| compound | system | functional | remark | result |
|---|---|---|---|---|
| gaseous CuCl | name: copper monochloride | r2SCAN-D4//ωB97X-D3(BJ) | - | adiabatic electron affinity (EA_a) 1.56 eV |
| gaseous ScCl(OSiMe3) | name: chloro(trimethylsiloxo)scandium | ωB97M-V//ωB97X-D3(BJ) | not checked against measurements | adiabatic electron affinity (EA_a) 1.18 eV |
| gaseous AsMe2(OtBu) | name: (tert-butoxy)dimethylarsine | CCSD(T)//ωB97X-D3(BJ) | not checked against measurements; the ion is at best metastable | adiabatic electron affinity (EA_a) -0.63 eV; vertical detachment energy (VDE) of the anion 1.06 eV |
| gaseous MgCp(OtBu) | name: (tert-butoxo)(cyclopentadienyl)magnesium | ωB97M-V//ωB97X-D3(BJ) | not checked against measurements; the ion is at best metastable | adiabatic electron affinity (EA_a) -0.04 eV; vertical detachment energy (VDE) of the anion 0.68 eV |
| gaseous BMe(NiPr2) | name: (diisopropylamido)(methyl)boron | ωB97M-V//ωB97X-D3(BJ) | not checked against measurements; the ion is at best metastable | adiabatic electron affinity (EA_a) -0.08 eV |